## *CCH₂CH₂CO → *CCHCH₂CO + *H over Ru(0001)
RPBE//rev-vdW-DF2 results
remark: not checked against measurements
reaction energy with each species adsorbed separately: 0.19 eV

## clean (110) facet of Mo, reaction [C2H5O]* + Hf(NMe2)4 → NMe2* + [C2H5O]Hf(NMe2)3 (Hf(NMe2)4 = tetrakis(dimethylamido)hafnium) at a full inhibitor layer of ethanol (bound by EtOH → C2H5O* + ½ H2; 5.9 per nm²), 1.54 nm² cell
rev-vdW-DF2//r2SCAN+rVV10 results
remark: not checked against measurements
ΔE, separated reactants → adsorbed products: 0.06 eV

## *H₂O₂ → *OOH + *H over Rh(111)
RPBE//rev-vdW-DF2 results
remark: not checked against measurements; a bond is so stretched that an adsorbate may be little more than its pieces
reaction energy with each species adsorbed separately: -0.10 eV

## amorphous SiO2 with 4.1 OH per nm², reaction O-H* + HfCp2Cl2 → O-Hf(C5H5)2Cl* + HCl (HfCp2Cl2 = dichlorobis(cyclopentadienyl)hafnium) at a full inhibitor layer of acetic acid (bound by AcOH + OH* → C2H3O2* + H2O; 3.4 per nm²), 1.45 nm² cell
rev-vdW-DF2//r2SCAN+rVV10 results
remark: not checked against measurements; a spectator ligand has slipped on or left its metal; one patch of a glass that a learned potential made; the slab has a lower form
ΔE, separated reactants → adsorbed products: 1.06 eV
reaction energy to the fully separated products, referenced to the separated reactants: 1.40 eV

## reaction Ir(C2H4)(Cp)* → Ir(Cp)* + C2H4* on Ir(111)
r2SCAN+rVV10//rev-vdW-DF2 results
remark: this method puts whole depositions too far uphill
reaction energy with each species adsorbed separately: -0.25 eV